First-principles data

3C-silicon carbide in F4̄3m, point defect Sb_Si by r2SCAN with HSE06 band edges (remark: further charges may be stable) → (+/0) charge transition level below the CBM 0.04 eV
BiCuP₂Se₆ in R3̄ by r2SCAN+rVV10 → monolayer thickness t (top to bottom atomic plane) 3.57 angstrom, layer strain upon isolation from the bulk 0.0 %, bulk layer spacing d 6.75 angstrom, shortest interatomic distance between layers 3.75 angstrom
BaIn2P2 in P63/mmc, (10-10) surface, ending in In (out of InP) over P (out of InP) and Ba by r2SCAN+rVV10 → outward shift δz of outer In atoms with respect to mid-slab -0.76 angstrom
alpha-quartz germania, N_O-Y_Ge associate by HSE06 (remark: N_O–Y_Ge can rearrange into a lower defect; the host may rearrange around N_O–Y_Ge(+1)) → net spin moment at charge +1 1 Bohr magnetons
BaYCuTe₃ (barium yttrium copper telluride) in Cmcm, point defect Hᵢ, growth conditions giving the lowest defect formation energy by r2SCAN+rVV10 with HSE06 band edges → midgap formation energy 1.89 eV
(100) brownmillerite-type Ca₂MnGaO₅ surface in Ima2, terminated by O over Mn and, on the other side, terminated by Ca over O by r2SCAN → mean surface energy γ 1.72 J/m^2, directionally averaged mean tensile surface stress f 1.5 N/m
(101̄0) Zr₂InC MAX phase surface, terminated by In (out of Zr₂In) over 2 Zr (out of Zr₂In) and 2 C by r2SCAN → outward shift δz of outer In atoms with respect to mid-slab -0.19 angstrom
Ta₃Ni₂₀B₆ (tantalum nickel boride) in Fm3̄m, Sc in dilute solid solution by r2SCAN (remark: it replaces Ta) → ΔH_sol at saturation -0.08 eV, solute misfit volume 1.7 Å³ per solute atom
(Al₀.₆₂₅Y₀.₃₇₅)₂O₃ in R3̄c, substitutionally disordered alloy by r2SCAN (remark: The cell didn't keep the structure that is given, since its atoms moved up to 1.3 Å from their sites, so its values are those of a distorted form) → average volume per atom 11.0 A^3/atom
TiPdGe (titanium palladium germanide) in P6̄2m, (112̄1)-oriented surface, terminated by 2 Ge over 2 Ti and, on the other side, terminated by PdGe over Ti by r2SCAN → mean surface energy γ 1.58 J/m^2, directionally averaged mean tensile surface stress f 1.9 N/m
AgCoF₅ (silver cobalt fluoride) in C2/c, (001)-oriented surface, terminated by a half layer of F over F and F by r2SCAN+U → surface energy 0.44 J/m^2
MgCd2ZnSe4 in I-4, Li on Mg's site, in the growth that favours it most by r2SCAN+rVV10 with HSE06 band edges (remark: further charges may be stable) → midgap formation energy 0.28 eV
CuMgVO₄ (copper magnesium vanadium oxide) in Cmcm, point defect F_O, Wyckoff position 8g (0.25, 0.02, 0.25) by r2SCAN with HSE06 band edges (remark: further charges may be stable) → PL FWHM (300 K, hole capture, initial charge 0) 0.46 eV
calcium fluoride in Fm3̄m, La_Ca-Hᵢ associate by PBE0 (remark: the host may rearrange around La_Ca–H_i(-1); the host may rearrange around La_Ca–H_i(-2)) → (-/2-) charge transition level above the VBM 9.78 eV
bismuth oxyselenide in C2/c, point defect Sn_Bi by r2SCAN+rVV10 with HSE06 band edges → PL FWHM (300 K, hole capture, initial charge -1) 0.39 eV
(010) ordered Sr₀.₅Ca₀.₅TiO₃ surface in Pmc2₁, terminated by 2 O over O by r2SCAN → outward shift δz of outer O atoms with respect to mid-slab -0.26 angstrom
C8H7CuO2S in Pc by HSE06 → calculated energy band gap of an isolated layer 2.29 eV
La2Cu2O2TeS in P4mm, Te vacancy, in the growth that favours it most by r2SCAN with HSE06 band edges → formation energy in the +2 charge state with the Fermi level at the valence band maximum 1.24 eV, formation energy in the 0 charge state with the Fermi level at the valence band maximum 2.10 eV
ordered Mg₀.₅Zn₀.₅Te in P4̄m2, point defect Te_Zn by HSE06 (remark: further charges may be stable) → (2+/+) charge transition level above the VBM 0.28 eV, (2+/+) charge transition level below the CBM 2.27 eV, (+/0) charge transition level above the VBM 0.61 eV, (+/0) charge transition level below the CBM 1.94 eV, (0/2-) charge transition level above the VBM 1.59 eV, (0/2-) charge transition level below the CBM 0.95 eV
(111) thenardite-type silver sulphate surface, terminated by Ag over O by r2SCAN → directionally averaged tensile surface stress 0.8 N/m
CaSn(BO₃)₂ in R3̄, point defect N_O by DD-RSH-CAM → (0/-) charge transition level above the VBM 4.84 eV, (0/-) charge transition level below the CBM 3.14 eV
Ruddlesden-Popper Ba₂ZrO₄, point defect V_Zr⁰, μ_Zr at the Zr-rich limit by r2SCAN → E_f (unrelaxed) 17.57 eV, change in total magnetic moment 2 Bohr magnetons
La₃YO₆ (lanthanum yttrium oxide) in Ia3̄, Laᵢ migration, ion charge: 3, path: the easiest by HSE06 on a learned potential's paths → migration barrier 1.04 eV
CuRuF₆ (copper ruthenium fluoride) in P1̄, (101̄)-oriented surface, terminated by a half layer of F over 2 F and CuRu by r2SCAN → energy of the lowest unoccupied surface state below the CBM 0.10 eV, directionally averaged tensile surface stress 1.6 N/m